YScO3 (Imma) by HSE06 → theoretical min. direct gap 5.22 eV, theoretical Eg (with SOC) 5.22 eV [observed: YScO3 (phase not stated): band gap 5.8 eV (film, co-sputtered on Ge)]
Sr2ZrSe4 (Pbam) by r²SCAN+rVV10 → heat of formation -2.00 eV/atom
La2ScZrAs4 (P2/m) by r2SCAN → reflectivity at 450 nm 38 %, reflectivity at 550 nm 40 %, reflectivity at 633 nm 40 %, reflectivity at 650 nm 40 %
Mn4GaGeC2 (P-6m2) by r2SCAN → intraband plasma frequency 2.91 eV, root mean square (RMS) electron velocity on the Fermi surface 3.72 ×10⁵ m/s, ρ0λ product 24.4 ×10⁻¹⁶ Ω m², minimum unscreened plasma frequency 2.18 eV, max. plasma freq. 3.22 eV, ρλ product along the best axis 20.4 ×10⁻¹⁶ Ω m²
NaCuPd2F8 (P-1) by r2SCAN → energy separation to the next valence band of the same spin 0.29 eV
Cu2FeGeS4 (I-4) by r²SCAN shifted to the HSE06 gap → long-wavelength limit of the optical refractive index n∞ 2.84, electronic part of the relative permittivity (εel) 8.08, refractive index at 589 nm 3.35, zero-frequency electronic birefringence Δn(0) 0.015, double refraction for 589 nm light 0.214, direct absorption onset at α = 1 μm⁻¹ 1.93 eV
Sc2MgAu3 (P4/mmm) by r2SCAN → Sc 3d electron count per atom (filled states) 1.9, occupied Sc 3d band center relative to the Fermi level -2.56 eV, Au 5d electron count per atom (filled states) 9.7, occupied Au 5d band center relative to the Fermi level -5.18 eV
V2Ni12P7 (P-6) by r2SCAN → V/N 11.3 Å^3/atom
La4Co3In16 (P4/mmm) by r2SCAN → V/N 23.9 Å^3/atom
Nd3Ni6Si2 (Im-3m) by r2SCAN → DOS at EF 0.38 per eV per atom
TiPd4Cu5 (P-1) by r2SCAN → Ti 3d electron count per atom (filled states) 2.7, occupied Ti 3d band center relative to the Fermi level -2.82 eV, Pd 4d electron count per atom (filled states) 9.4, occupied Pd 4d band center relative to the Fermi level -3.36 eV, Cu 3d electron count per atom (filled states) 9.8, occupied Cu 3d band center relative to the Fermi level -2.69 eV
K2PbHfTe4 (P2/m) by r²SCAN shifted to the HSE06 gap + SOC → refractive index n for 589 nm light polarised almost normal to the a–b plane 3.01, refractive index n along [010] at λ = 589 nm 3.62, refractive index n at 3° from [100] (λ = 589 nm) 5.40
Sr5GaGe2 (I4/mcm) by r2SCAN → max. atomic-sphere spin moment ms 0.46 μB
Sr3Pt2Ge4 (C2/m) by r2SCAN → absorptive part of the interband relative permittivity at 3 eV 12, absorptive part of the interband relative permittivity at 5 eV 5.3
Y2PtZn (P21/m) by r2SCAN → DOS at the Fermi level (SOC included) 0.71 per eV per atom, cohesive energy including spin-orbit coupling 4.57 eV/atom
Ag3SnTe2 (C2/m) by r²SCAN+rVV10 → theoretical Eg 0.00 eV